C22H18Cl2N2Pd (#2) was studied in r²SCAN+rVV10, where its mean Bader atomic volume of nitrogen equals 11.6 Å³, its mean Bader atomic volume of hydrogen equals 6.1 Å³, its mean Bader atomic volume of palladium equals 19.5 Å³, its mean Bader atomic volume of carbon equals 10.7 Å³ and its mean Bader atomic volume of chlorine equals 30.8 Å³.